Q: What does r2SCAN+U give for a (110) slab of trirutile cobalt tantalate (terminated by 2 O, with O beneath)?
A: The surface energy is 1.14 J/m2.

Q: What does DFT-r2SCAN give for the (100) surface of EuAl2 (Fd-3m) (ending in half a plane of Al over Eu)?
A: The surface energy is 1.08 J/m2.

Task: estimate the DFT-r2SCAN result for a (100) slab of La4As2O3S6 (Iba2, #45) (terminated by As (out of AsS), with S, S, S (out of AsS) and La beneath).
Answer: surface energy 0.55 J/m2

Task: estimate the DFT-r2SCAN result for a (100) slab of Ba3Ga4Si2 (C2/m, #12) (terminated by a half-occupied layer of Ba, with Ga and Si beneath).
Answer: surface energy 0.81 J/m2